At the LDA level, the (11-20) trigonal AlGaAsSb surface (space group #156) (6.3 Å film) (remark: doubtful: it includes the strain energy of another functional's geometry) shows a surface energy γ of 0.64 J/m^2.
According to MACE-MPA-0 (machine-learned potential), the (11-20) trigonal Tl2CO surface (space group #156) (3.8 Å film) has a surface energy γ of 0.46 J/m^2.
At the PET-OMAD-S (machine-learned potential) level, the (010) orthorhombic WTaO4 surface (space group #65) (10.6 Å film) shows a surface energy γ of 1.62 J/m^2.
At the PBEsol level, the (11-20) trigonal InScYN3 surface (space group #156) (8.3 Å film) shows a surface energy γ of 2.21 J/m^2.
At the PBEsol level, the (11-20) surface of CuPt-ordered In2PAs (space group R3m) (4.2 Å film) shows a surface energy γ of 0.51 J/m^2.
According to PBEsol, the (11-20) trigonal InScN2 surface (space group #156) (3.5 Å film) has a surface energy γ of 1.41 J/m^2.
According to r2SCAN, the (010) surface of NbMnP (space group Pnma) (5.4 Å film) (remark: doubtful: it includes the strain energy of another functional's geometry) has a surface energy γ of 2.14 J/m^2.
According to LDA (VWN), the (100) surface of Y2O2Te (space group I4/mmm) (9.7 Å film) (remark: doubtful: it includes the strain energy of another functional's geometry) has a surface energy γ of 1.45 J/m^2.